Simulation summary

Ge₃Ir₂Te₃ (R3̄), interstitial hydrogen by r2SCAN+rVV10, against HSE06's band edges => donor ionisation energy (EC − ED) 0.95 eV, acceptor charge transition level referenced to the VBM 0.34 eV, deepest defect transition level, from the nearer of the VBM and CBM 0.34 eV, E_f(H_i⁺, EF = E_VBM) 1.03 eV